Compound, Symmetry, System, Theory, Remark, Result, experiment
intermetallic Y₆AlBi₂, P6̄2m, -, r2SCAN+rVV10, -, ρλ product along the least favorable axis 64.4 ×10⁻¹⁶ Ω m²; spin polarization of the current -5 %, -
intermetallic MgPd₆Pt, Fm3̄m, -, r²SCAN, -, small-sphere absorption in water over the 400–700 nm range 19 μm²/μm³; small-sphere absorption in water over the 700–1350 nm range 2.6 μm²/μm³, -
scandium hafnium platinum germanide Sc₂HfPt₃Ge₃, Amm2, -, r²SCAN, -, C44 68.4 GPa; C55 73.2 GPa; C66 82.4 GPa, -
yttrium zinc aluminum germanide Y₃ZnAl₃Ge₂, P6̄2m, -, r²SCAN, -, cell volume per atom 20.0 Å^3/atom, -
calcium copper chromium selenide CaCuCrSe₃, P2₁/m, -, r²SCAN, -, Cu 3d orbital occupancy per atom 9.8; occupied Cu 3d band center relative to the valence band maximum -2.53 eV; Cr 3d orbital occupancy per atom 4.7; occupied Cr 3d band center relative to the valence band maximum -2.94 eV; Se 4p orbital occupancy per atom 4.9; occupied Se 4p band center relative to the valence band maximum -3.61 eV, -
strontium tin antimonide Sr₅Sn₂Sb₆, Pbam, Sb-121 Mossbauer data, r2SCAN+rVV10, -, average isomer shift relative to InSb 0.17 mm/s, -
CsCdPO₄ (cesium cadmium orthophosphate), P2₁, -, HSE06, -, theoretical smallest valence-to-conduction band separation at the same k-point 4.74 eV; theoretical band gap with SOC 4.71 eV, -
Na2Sn(BO3)2, R-3, -, r²SCAN, -, C15 5.2 GPa, -
intermetallic SnBi₃, R3̄m, -, r2SCAN+rVV10, -, heat of formation 0.06 eV per atom, -
KSbF₆ (potassium hexafluoroantimonate(V)), Ia3̄, -, r²SCAN, -, energy above the ground-state hull 0.0 meV atom⁻¹; energy of cohesion 3.86 eV per atom; mass per unit volume 3.49 g/cc; SOC-corrected formation energy -2.770 eV per atom, density 3.457 g/cm³ (cubic)
intermetallic Au₆ZnSn₂, Cmmm, -, r²SCAN, -, Au–Zn nearest-neighbor distance 2.56 Å; Au–Sn nearest-neighbor distance 2.90 Å, -
α-GaPO4, P3121, -, r²SCAN, -, principal component of the electric field gradient at the gallium site 2.99 ×10²¹ V/m²; EFG asymmetry parameter η at the Ga site 0.41; size of the Ga NMR quadrupolar coupling CQ 12.4 MHz; highest Ga NQR frequency 6.36 MHz; principal component of the electric field gradient at the phosphorus site 0.39 ×10²¹ V/m²; EFG asymmetry parameter η at the P site 0.74, -
TlAg2InBr6, R3, -, r2SCAN+rVV10, -, in-plane (ab) hole effective mass 1.5 m0; effective mass of holes in the c direction 0.98 m0, -
tremolite (Ca₂Mg₅Si₈O₂₂(OH)₂), -, -, r²SCAN, -, conduction-band effective mass 0.49 m0, -
yttrium bromide YBr₄, C2/m, -, r2SCAN+rVV10, -, conduction-band effective mass 1.80 m0, -
francium potassium gadolinium fluoride Fr₂KGdF₆, P1̄, -, r²SCAN, -, effective density of states in the valence band at room temperature 2.6e+21 cm⁻³; energy offset ΔE to the next same-spin valence band 0.00 eV; energy distance to the opposite-spin VBM 0.91 eV, -
LiAgI2Br6, P-1, -, r2SCAN+rVV10, -, heat of formation -0.41 eV per atom, -
intermetallic MnAu₅Al₂, Pbam, -, r²SCAN, -, Fermi-level DOS including spin-orbit effects 0.23 per eV per atom, -
magnesium nickel phosphide MgNi₅P, P4/mmm, -, r²SCAN, -, density of states at the Fermi energy 0.60 per eV per atom, -
intermetallic BaIn₃Bi₄, C2/m, -, r2SCAN+rVV10, -, reflectance at 450 nm 64 %; reflectance at 550 nm 65 %; reflectance at 633 nm 67 %; reflectance at 650 nm 67 %, -
ordered Rb₁.₅Na₀.₅BO₃, P3̄m1, -, r²SCAN, -, total magnetic moment per atom 0.00 μ_B/atom, -
C₁₁H₁₀N₂O₆, P1̄, -, r2SCAN+rVV10, -, Bader volume averaged over C sites 8.3 Å^3; Bader volume averaged over H sites 5.9 Å^3; Bader volume averaged over O sites 15.7 Å^3; Bader volume averaged over N sites 8.9 Å^3, -
C9H8N2O7S, P-1, -, r2SCAN+rVV10, -, average net Bader charge per C atom 0.23 e; average net Bader charge per H atom 0.39 e; average net Bader charge per O atom -1.09 e; average net Bader charge per N atom -0.51 e; average net Bader charge per S atom 3.43 e, -
intermetallic VFeCoRu, Pmmm, -, r²SCAN, -, principal component of the electric field gradient at the cobalt site 0.88 ×10²¹ V/m²; EFG asymmetry parameter η at the Co site 0.49; size of the Co NMR quadrupolar coupling CQ 8.93 MHz; highest Co NQR frequency 1.87 MHz; principal component of the electric field gradient at the ruthenium site -5.30 ×10²¹ V/m²; EFG asymmetry parameter η at the Ru site 0.91, -
SrCeSiO₅, C2/c, -, r²SCAN, -, Si–O nearest-neighbor distance 1.65 Å; Ce–O nearest-neighbor distance 2.10 Å; Sr–O nearest-neighbor distance 2.40 Å, -
calcium magnesium palladium antimonide Ca₂MgPd₃Sb₄, P4̄m2, -, r²SCAN, "metallic, and in good metals electrons carry most of the heat", B/G ratio 3.84; speed of sound (longitudinal) 3.96 km s⁻¹; sound velocity vT (shear mode) 1.74 km s⁻¹; mean sound velocity vm 1.96 km s⁻¹; Debye temperature TD 205 K; minimum lattice thermal conductivity 0.51 W/(m K), -
CsS₂O₄, P2₁/c, -, HSE06, -, theoretical smallest valence-to-conduction band separation at the same k-point 3.80 eV; theoretical band gap with SOC 3.80 eV, -
Dy₂B₄C, Immm, -, r²SCAN, -, small-sphere absorption in water over the 400–700 nm range 21 μm²/μm³; small-sphere absorption in water over the 700–1350 nm range 7.4 μm²/μm³, -
Mg3AgZn8, P3m1, -, r²SCAN, -, Bader volume averaged over Mg sites 6.4 Å^3; Bader volume averaged over Ag sites 21.3 Å^3; Bader volume averaged over Zn sites 18.5 Å^3, -
C₂₄H₄₀N₂O₄, P1̄, -, r2SCAN+rVV10, -, H–N nearest-neighbor distance 1.04 Å; C–H nearest-neighbor distance 1.08 Å; C–O nearest-neighbor distance 1.26 Å; closest C–C contact distance 1.39 Å, -
silver scandium aluminum oxide Ag₂ScAlO₄, P3̄m1, -, r²SCAN, -, energy above the ground-state hull 67 meV atom⁻¹; energy of cohesion 5.36 eV per atom; mass per unit volume 5.90 g/cc, -
intermetallic Ca₃Zn₂Sn₄, C2/m, -, r²SCAN, -, Im ε_inter at ħω = 0.5 eV 11; Im ε_inter at ħω = 0.75 eV 10; Im ε_inter at ħω = 1 eV 14; Im ε_inter at ħω = 1.25 eV 19; Im ε_inter at ħω = 1.5 eV 20; Im ε_inter at ħω = 2 eV 25, -